Calculated properties

The reaction Si-H + CH3OH → Si-OCH3 + H2 of one molecule with one Si-H bond in amorphous SiCN:H with a hydrogen content of 39 at.% (simulation cell Si36N22C28H54) (at one 1.49 Å bond picked for a low transition state, with the attacked Si bonded to 1 H, 2 N and 1 C, and the leaving H to 1 Si) was studied in transition-state theory on r2SCAN+rVV10 (remark: not checked against measurements; the glass is a bond-switching model; other bonds change too; no tunnelling or back reaction), where its log10 of the frequency factor in s⁻¹ at 900 °C, zero-point term included equals 11.3.